DD-PBE0 on HSE06 geometries gives Al on Hf's site next to In on Hf's site in monoclinic HfO2 (space group P21/c) (charge -1, spin 1/2, about C1 symmetry, nucleus: In with 6 O at 2.09 to 2.37 Å, part of the defect, 2.66 Å from the atom with the most spin) (remark: this charge is never the stable one) a quadrupole coupling eQVzz/h of ¹¹⁵In of 288 MHz and a net spin on the atom (in its Voronoi cell) of 0.005 electrons.

DD-RSH-CAM predicts that Si on Mg's site in Mg3CdTe4 (space group P-43m) (an ordered alloy) (remark: a further charge may be stable) has a highest stable charge of 2 e.

DFT-r2SCAN predicts that ruthenium substituting for tantalum in tetragonal Ta₄N₅ (space group I4/m, no. 87) (chemical potentials bounded by the elemental phases or spontaneous vacancy formation, competing compounds not considered) (remark: not checked against measurements) has a solution energy (Ta-rich, Ru from bulk Ru) of 3.74 eV and a solution energy (N-rich, Ru from bulk Ru) of 1.78 eV.

optB88-vdW//rev-vdW-DF2 gives the reaction Ir(acac)(CO)2* + O* → Ir(CH3C(O)CC(CH3)O)(CO)2* + OH* on Ir(111) precovered with 7.4 O per nm² (1.61 nm² cell, acac: acetylacetonate) (remark: the same calculation in rev-vdW-DF2 missed its lab check on clean surfaces' barriers; the barrier may be far too high, as the path may not begin at the reactant's lowest pose) an activation barrier from the separately adsorbed reactants of 2.18 eV.